DFT results

Task: estimate the DFT (PBEsol) result for gallium-site manganese (Mn(Ga)) in beta-gallium sesquioxide (octahedral Ga site, neutral, 4 unpaired electrons).
Answer: interatomic distance r(Mn–O) to the 5th closest O atom 2.07 Å, bond-stretching force constant k between Mn and its 5th closest O atom 3.3 eV/Å², interatomic distance r(Mn–O) to the 6th closest O atom 2.22 Å and bond-stretching force constant k between Mn and its 6th closest O atom 0.8 eV/Å²